Calculated properties

Calculations on CaHg3Cl8 (Cm, #8) with r2SCAN+rVV10 yield a mean Bader charge on calcium atoms of 1.60 e, a mean Bader charge on mercury atoms of 0.93 e and a mean Bader charge on chlorine atoms of -0.55 e. With r2SCAN, we obtain for Na2RuOsO6 (P21/c, #14) a SOC-corrected cohesive energy of 4.73 eV per atom.